{"compound": "MgZnO2, Pmc2₁ phase, with 12.5% of Mg replaced by Zr (2.6 × 10^21 cm^-3)", "system": "ordered alloy, periodic array of neutral dopants, at the undoped r2SCAN lattice, site symmetry m", "method": "DFT (r2SCAN)", "remark": "not checked against measurements; the host is distorted throughout the cell; another form is close in energy, and other methods may prefer it", "mean nearest-neighbor distance of Zr [Å]": 2.011, "shortest nearest-neighbor distance of Zr [Å]": 1.983, "longest nearest-neighbor distance of Zr [Å]": 2.089, "displacement of Zr from the lattice site [Å]": 0.13, "mean nearest-neighbor distance of the replaced atom in the undoped host [Å]": 1.964, "mean linear lattice strain if the cell were freed [%]": 1.055}